Compound; Space group; Case; Theory; Result
Zr₂Al₂C₃; C2/m; -; OFR2; DOS within ~0.2 eV of EF 0.318 states/eV per atom
CsVN₂; Fd3̄m; +0.5% axial strain in the [110] direction; r2SCAN; atomic volume 18.1 Å³ per atom
W2Mo2CrN5; P3m1; at 5 GPa; PBEsol; atomic volume 9.5 Å³ per atom
TiZnSn; P63/mmc; -; HSE06; magnetization M 0.41 μB/atom